Gd2Co7B3 (P6/mmm): calculated and measured properties

Net moment
- calculated, r²SCAN: 0.117 μB/atom
- experiment: 0.875 μB (saturation moment per atom)
- experiment: 0.688 μB (saturation moment per atom)
- experiment: 0.817 μB (saturation moment per atom)